First-principles data

DFT-PBEsol gives interstitial H at the metastable form of the coincidence interface of NiAl(110) with N-terminated wurtzite AlN(000-1) (0.93 nm² of interface per solute atom, surface cell ratio 8:11, relative rotation 12.4°, residual AlN strain 3.7% / -2.7%) (remark: the same calculation in r2SCAN missed its lab check; an idealized interface, with no sites tried inside the AlN; the clean interface may be only metastable; the conductor would break within itself first; the fracture surfaces are metastable) a Rice-Wang strengthening energy per solute atom (positive = strengthening, negative = embrittling), solute remaining on the NiAl surface of -0.52 eV. RPBE gives Al at the Σ13 (320)[001] symmetric tilt grain boundary in fcc Cu (one solute atom per 0.69 nm²) (remark: only its sign in r2SCAN was checked against measurements) a ΔW<sub>sep</sub> per solute atom (Rice-Wang), solute at the most stable site of either fracture surface, negative for embrittlement of 0.16 eV.